r²SCAN gives a Ga atom (bonded to 4 O; 3.68 Å from the defect) at an O vacancy (charge +2; the missing O was bonded to 2 In and 1 Ga; nearest metals In at 2.3 Å, Ga at 2.9 Å, In at 3.0 Å, Ga at 3.7 Å and Ga at 3.8 Å) in non-crystalline InGaZnO4 (remark: such values missed their lab check; a learned potential made the glass) a ⁷¹Ga quadrupole coupling constant (C_Q) of -9.7 MHz and a quadrupolar asymmetry parameter η_Q of 0.85.